Computed values

With the study of a molecule's splitting in DFT (r2SCAN, on a path from the gas that only a learned potential relaxed), we obtain for the (100) β-NaFeO2-type MgSiN₂ surface (remark: on (100)) a barrier to splitting gaseous H2 in r2SCAN of 0 eV.
With r2SCAN meta-GGA, we obtain for the (011̄2) Mg₃WO₆ surface (space group R3̄, rhombohedral) (remark: on (01−12), next to Mg and O) a barrier to splitting gaseous H2 in r2SCAN of 0.3 eV, a barrier to splitting adsorbed H2 in r2SCAN of 0.50 eV, a transition-state energy for splitting H2 in r2SCAN of 0.30 eV and an energy of H2's fragments side by side in r2SCAN of -0.42 eV.
Calculations on the (0001) surface of ScInB (space group P-3m1) with r2SCAN meta-GGA (remark: on (0001), next to In) yield a barrier to splitting gaseous H2 in r2SCAN of 1.26 eV, a transition-state energy for splitting H2 in r2SCAN of 1.26 eV and an energy of H2's fragments side by side in r2SCAN of 0.63 eV.
With r2SCAN meta-GGA, we obtain for the (0001) Zr₃C₂Bi₂ surface (space group R3̄m, rhombohedral) (remark: on (0001), nearest to Bi) a barrier to splitting gaseous H2 in r2SCAN of 2.61 eV and a transition-state energy for splitting H2 in r2SCAN of 2.61 eV.
With r2SCAN meta-GGA, we obtain for the (100) NaLiBaGeO₄ surface (space group I4̄, tetragonal) (remark: on (100), nearest to Na and O) a barrier to splitting gaseous H2 in r2SCAN of 0.16 eV, a barrier to splitting adsorbed H2 in r2SCAN of 0.27 eV, a transition-state energy for splitting H2 in r2SCAN of 0.16 eV and an energy of H2's fragments side by side in r2SCAN of 0.09 eV.
With r2SCAN meta-GGA, we obtain for the (0001) surface of Ta12Nb3In3N7 (space group P-31m) (remark: on (0001), next to In) a barrier to splitting gaseous H2 in r2SCAN of 1.13 eV, a transition-state energy for splitting H2 in r2SCAN of 1.13 eV and an energy of H2's fragments side by side in r2SCAN of 0.45 eV.
With r2SCAN meta-GGA, we obtain for the (0001) Mg₈Hg₄Ti₈O₁₁ surface (space group P3̄m1, trigonal) (remark: on (0001), next to Hg) a barrier to splitting gaseous H2 in r2SCAN of 2.09 eV, a transition-state energy for splitting H2 in r2SCAN of 2.09 eV and an energy of H2's fragments side by side in r2SCAN of 1.65 eV.
Calculations on the (100) Ag₂CdSiSe₂S₂ surface (space group C2, monoclinic) with r2SCAN meta-GGA (remark: on (100), nearest to Ag and S) yield a barrier to splitting gaseous H2 in r2SCAN of 1.48 eV, an energy of H2's fragments side by side in r2SCAN of 1.38 eV and a transition-state energy for splitting H2 in r2SCAN of 1.48 eV.
With r2SCAN meta-GGA, we obtain for the (100) Ca₃Mo₂O₇ surface (space group Cmc2₁, orthorhombic) (remark: on (100), nearest to O) a barrier to splitting gaseous H2 in r2SCAN of 0.08 eV, a barrier to splitting adsorbed H2 in r2SCAN of 0.21 eV and a transition-state energy for splitting H2 in r2SCAN of 0.08 eV.
With r2SCAN meta-GGA, we obtain for the (110) chalcopyrite AgGaS₂ surface (remark: on (110), next to Ga and S) a barrier to splitting gaseous H2 in r2SCAN of 1.08 eV, a barrier to splitting adsorbed H2 in r2SCAN of 1.13 eV, a transition-state energy for splitting H2 in r2SCAN of 1.08 eV and an energy of H2's fragments side by side in r2SCAN of -0.15 eV.
Calculations on the (100) Sr₂LaVO₃N₂ surface (space group P2₁/c, monoclinic) with r2SCAN meta-GGA (remark: on (100), next to O and Sr) yield a barrier to splitting gaseous H2 in r2SCAN of 0.23 eV, a barrier to splitting adsorbed H2 in r2SCAN of 0.36 eV, a transition-state energy for splitting H2 in r2SCAN of 0.23 eV and an energy of H2's fragments side by side in r2SCAN of 0.09 eV.
Calculations on the (110) surface of chalcopyrite AgInS2 (space group I-42d) with r2SCAN meta-GGA (remark: on (110), next to In and S) yield a barrier to splitting gaseous H2 in r2SCAN of 0.96 eV, a barrier to splitting adsorbed H2 in r2SCAN of 1.03 eV, a transition-state energy for splitting H2 in r2SCAN of 0.96 eV and an energy of H2's fragments side by side in r2SCAN of -0.14 eV.
With r2SCAN meta-GGA, we obtain for the (0001) surface of In2Hf3S6 (space group P-31m) (remark: on (0001), next to In and S) a barrier to splitting gaseous H2 in r2SCAN of 2.13 eV and a transition-state energy for splitting H2 in r2SCAN of 2.13 eV.
Calculations on the (010) surface of Y11HfGe6Se6 (space group C2) with r2SCAN meta-GGA (remark: on the Y5HfGe3Se3 side of (010), next to Ge and Hf) yield a barrier to splitting gaseous H2 in r2SCAN of 0.55 eV, a barrier to splitting adsorbed H2 in r2SCAN of 0.76 eV, a transition-state energy for splitting H2 in r2SCAN of 0.55 eV and an energy of H2's fragments side by side in r2SCAN of 0.40 eV.
With r2SCAN meta-GGA, we obtain for the (110) Rh₂Pd₆ZnIn₇ surface (space group Fd3̄m, cubic) (remark: on the RhPd3ZnIn3 side of (110), nearest to Rh) a barrier to splitting gaseous H2 in r2SCAN of 0.1 eV.
Calculations on the (0001) Ni₃In₂Sb surface (space group P3m1, trigonal) with r2SCAN meta-GGA (remark: on the first side of (0001), next to Ni) yield a barrier to splitting gaseous H2 in r2SCAN of 0.32 eV, a transition-state energy for splitting H2 in r2SCAN of 0.32 eV and an energy of H2's fragments side by side in r2SCAN of -0.61 eV.
Calculations on the (100) KLiBaGeO₄ surface (space group I4̄, tetragonal) with r2SCAN meta-GGA (remark: on (100), nearest to O) yield a barrier to splitting gaseous H2 in r2SCAN of 0.27 eV, a barrier to splitting adsorbed H2 in r2SCAN of 0.36 eV, a transition-state energy for splitting H2 in r2SCAN of 0.27 eV and an energy of H2's fragments side by side in r2SCAN of 0.25 eV.
With r2SCAN meta-GGA, we obtain for the (011) Rh₂SnAs surface (space group P2₁/m, monoclinic) (remark: on (011), nearest to Rh) a barrier to splitting gaseous H2 in r2SCAN of 0.04 eV.
Calculations on the (0001) Zn₈Ti₆V₆N₉ surface (space group P3̄, trigonal) with r2SCAN meta-GGA (remark: on (0001), next to Zn) yield a barrier to splitting gaseous H2 in r2SCAN of 1.16 eV, a transition-state energy for splitting H2 in r2SCAN of 1.16 eV and an energy of H2's fragments side by side in r2SCAN of 0.38 eV.
Calculations on the (001) NaCaIr₂O₆ surface (space group Pmmn, orthorhombic) with r2SCAN meta-GGA (remark: on (001), nearest to O) yield a barrier to splitting gaseous H2 in r2SCAN of 0.57 eV, a barrier to splitting adsorbed H2 in r2SCAN of 0.70 eV and a transition-state energy for splitting H2 in r2SCAN of 0.57 eV.
With r2SCAN meta-GGA, we obtain for the (010) HfZrO₄ surface (space group P2/c, monoclinic) (remark: on (010), next to O and Zr) a barrier to splitting gaseous H2 in r2SCAN of 0.6 eV, a barrier to splitting adsorbed H2 in r2SCAN of 0.75 eV, a transition-state energy for splitting H2 in r2SCAN of 0.60 eV and an energy of H2's fragments side by side in r2SCAN of 0.32 eV.
With r2SCAN meta-GGA, we obtain for the (001) surface of ZrAl2Si (space group Pmma) (remark: on (001), nearest to Al) a barrier to splitting gaseous H2 in r2SCAN of 0.85 eV and a transition-state energy for splitting H2 in r2SCAN of 0.85 eV.
With r2SCAN meta-GGA, we obtain for the (010) surface of La2MgZrO6 (space group P21/c) (remark: on (010), nearest to O) a barrier to splitting gaseous H2 in r2SCAN of 0.17 eV, a barrier to splitting adsorbed H2 in r2SCAN of 0.33 eV and a transition-state energy for splitting H2 in r2SCAN of 0.17 eV.
Calculations on the (011̄1) SrMg₂N₂ surface (space group P3̄m1, trigonal) with r2SCAN meta-GGA (remark: on (01−11), with the saddle 0.02 eV below the gas) yield a barrier to splitting gaseous H2 in r2SCAN of 0 eV.